Compound  Symmetry  Method  Result  experiment
orthorhombic BaAu2GeS4  #23  r²SCAN+rVV10  occupation n_4p per Ge atom 2.2; occupation n_3p per S atom 4.8; normalized first moment of the occupied S 3p projected density of states about the VBM -3.66 eV  -
monoclinic PbZnP2O7  #14  r²SCAN shifted to the HSE06 gap  index of refraction at 589 nm almost perpendicular to the ab-plane 1.80; n (E ∥ b, λ = 589 nm) 1.80; real part of the refractive index at 589 nm with the electric field 10° off the a axis 1.82  -
orthorhombic RbLaSiS4  #62  r²SCAN+rVV10  shear modulus 9.3 GPa; modulus of elasticity 25.0 GPa; Poisson's ratio (μ) 0.34; mass per unit volume 3.42 g/cm^3; incompressibility K 26.3 GPa; AU 4.1  RbLaSiS4 (orthorhombic): density 3.358 g/cm³ (single crystal, X-ray density)
monoclinic V9Ir  #12  r²SCAN  CIE 1976 lightness 80; CIELAB a* (+ red, − green) 1; b* (CIELAB color) 3; chroma (C*ab) 3  -
monoclinic C2H6O  #7  r²SCAN+rVV10 shifted to the HSE06 gap  direct optical absorption onset E_onset at 1 μm⁻¹ 7.98 eV; theoretical offset of the absorption onset above the band gap 0.25 eV; direct optical absorption onset E_onset at 10 μm⁻¹ 9.03 eV; direct contribution to the absorption coefficient at 589 nm 0.00 per μm; ideal PCE at 0.5 μm absorber thickness (direct transitions only) 0.0 %  -
monoclinic Hf2Rh3  #12  r²SCAN  absorption cross section per particle volume (C_abs/V) for a small sphere immersed in water, 400 to 700 nm 12 μm²/μm³; absorption cross section per particle volume (C_abs/V) for a small sphere immersed in water, 700 to 1350 nm 4.5 μm²/μm³  -
monoclinic HfSeS  #12  r²SCAN+rVV10  electron effective mass m* (in-plane) 0.37 mₑ; electron density-of-states effective mass 1.1 mₑ; 300 K effective density of conduction-band states NC 2.8e+19 per cm³; energy difference between the first and second conduction bands 0.29 eV; hole effective mass 0.34 mₑ; intralayer hole effective mass 0.23 mₑ  -
orthorhombic Ca3MgO4  #47  r²SCAN + SOC  valence-band spin splitting 0.00 meV; valence-band spin-splitting strength αv 0.00 eV Å; energy separation of the spin-split conduction bands 0.00 meV; SOC-induced spin-splitting parameter α (conduction band) 0.00 eV Å  -
Sc3Te4  R3m  r²SCAN+rVV10  first-neighbor distance r(Sc–Te) 2.82 Å  -
tetragonal PrCu2Si2  #139  r²SCAN  avg. Bader vol. (Pr) 19.3 Å³; avg. Bader vol. (Cu) 14.2 Å³; avg. Bader vol. (Si) 17.7 Å³  -
cubic HfNbMo4  #216  r²SCAN  N(EF) with SOC 0.57 per eV per atom  -
hexagonal HfNb4S8  #194  r²SCAN shifted to the HSE06 gap  index of refraction at 589 nm for light polarized perpendicular to the c-axis 4.53; n (E ∥ c, λ = 589 nm) 3.66  -